First-principles data

| crystal | symmetry | system | theory | remark | ΔEf [eV/atom] | experiment |
|---|---|---|---|---|---|---|
| AlCu2InO4 | P2/m, no. 10 | - | MACE-MPA-0 (machine-learned potential) | - | -1.68 | - |
| Ag4FeSc5 | P4/mmm, no. 123 | - | PBEsol | - | -0.27 | - |
| Al4NiRu3 | Cmmm, no. 65 | - | HSE06 | doubtful: it includes the strain energy of another functional's geometry | -0.89 | - |
| MgSe6Zn5 | P-62m, no. 189 | - | PBEsol | - | -0.59 | - |
| Cd2CsNaP2 | P4mm, no. 99 | - | r²SCAN | - | -0.40 | - |
| Sc6ZnS2 | P-62m | P-62m order with 67% unlike pairs | r²SCAN | - | -0.88 | - |
| GaN6Sc5 | P4/mmm, no. 123 | - | PET-OMAD-S (machine-learned potential) | - | -1.75 | - |
| AgCuP2Rb4 | C2/m, no. 12 | C2/m site ordering, fraction of unlike pairs = 33% | r²SCAN | - | -0.40 | - |
| Co5Ge3Pd | Amm2, no. 38 | - | PBEsol | - | -0.15 | - |
| MgCdZn2Se4 | I-42m | - | HSE06 | - | -0.97 | - |
| AlNaO4Si | I-4, no. 82 | I-4 site ordering, fraction of unlike pairs = 33% | HSE06 | - | -2.80 | Na2Al2Si2O8 (phase not stated): formation enthalpy -4163.5 kJ/mol, or -3.0823 eV/atom (298 K) |
| HgTe | P63/mmc, no. 194 | - | PBEsol | - | -0.02 | HgTe (cubic, F-43m): formation enthalpy -32.2 kJ/mol (298 K) |
| PdSi2 | C2/m, no. 12 | - | MS-B86bl | doubtful: it includes the strain energy of another functional's geometry | -0.17 | - |
| CoGa4La2Ru3 | P-4m2, no. 115 | - | r²SCAN | - | -0.45 | - |
| Ge3SSeTe | C2/c, no. 15 | - | SevenNet-0 (machine-learned potential) | - | -0.14 | - |
| YIr2Ge2 | P4/nmm | - | r2SCAN+rVV10 | - | -0.84 | - |